Computed values

tetragonal Bi3In4Sb (space group #121) by r2SCAN+rVV10 → density 6.77 g/cc, energy above the lowest-energy combination of other phases 2 meV atom⁻¹, E_coh per atom 2.71 eV per atom, total DOS at the Fermi energy 0.01 per eV per atom